Co2ZnGa (No. 139) by HSE (remark: doubtful: it includes the strain energy of another functional's geometry) -> enthalpy of formation -0.13 eV/atom
KTlCa2Br6 (No. 146) by AM05 -> effective mass of electrons 0.79 mₑ
NbSn (No. 139), uniaxial ε_[001] = +1.6%, ε⊥ = 0 by GGA-PBEsol -> DOS near EF (about ±0.2 eV) 0.783 states/eV per atom, average Fermi velocity 3.593 10⁵ m/s, strain energy Es 3.137 meV atom⁻¹, stress along the uniaxial loading direction (positive for tension) 3.037 GPa
Pb2SnTiO6 (No. 225), biaxial ε∥ = +0.75%, (001) plane by r²SCAN -> effective mass of electrons 0.30 mₑ
InGeP (No. 186), biaxial ε∥ = -3%, (11-20) plane by LDA -> DOS near EF (about ±0.2 eV) 0.368 states/eV per atom
MgTaRu2 (Fm-3m) by GGA-PBEsol -> DOS near EF (about ±0.2 eV) 0.744 states/eV per atom, average Fermi velocity 4.123 10⁵ m/s, Voigt–Reuss–Hill shear modulus 98.25 GPa, Hill-averaged Young's modulus 256.2 GPa, elastic stiffness c11 347.0 GPa, elastic stiffness c12 153.0 GPa
BaMg5Ni2 (No. 71) by r²SCAN -> mass density 3.474 g/cc, ⟨dNN⟩ 2.732 Å, length of lattice vector a 4.289 Å, length of lattice vector b 8.083 Å, unit-cell edge length c 10.38 Å, average distance from the Ni site to its 7 nearest neighbors 2.690 Å
ordered GaTe0.25S0.75 (No. 6), under +1.12% shear between [100] and [010] by HSE06+D3 -> calculated VBM–CBM gap 2.02 eV
YAu4Cu2 (No. 139) by PET-OMAD-S (machine-learned potential) -> enthalpy of formation -0.39 eV/atom
Hf5TaAlC3 (No. 156) by GGA-PBEsol -> volume 15.9 A^3/atom
Cd2Zn2Se3Te (C2), -1% biaxial strain in the (001) plane by r²SCAN -> strain energy Es 1.412 meV atom⁻¹, avg. in-plane stress (+ = tension) -0.745 GPa
Ag3Cd2AsO6 (No. 12) by HSE -> shortest Cd–neighbor distance in the first coordination shell 2.297 Å, maximum first-shell Cd–neighbour separation r_max 2.303 Å
PdAu2InBi (P3m1) by r²SCAN -> DOS near EF (about ±0.2 eV) 0.405 states/eV per atom
Mg2La2Sb2As (No. 139) by r²SCAN -> incompressibility 54 GPa
Hf2Pb2C (No. 166) by HSE (remark: without LO-TO splitting) -> ω_max(Γ) 595 cm^-1
C11b niobium disilicide, under +2.25% shear between [100] and [001] by r2SCAN+SOC -> DOS near EF (about ±0.2 eV) 0.287 states/eV per atom, average Fermi velocity 7.314 10⁵ m/s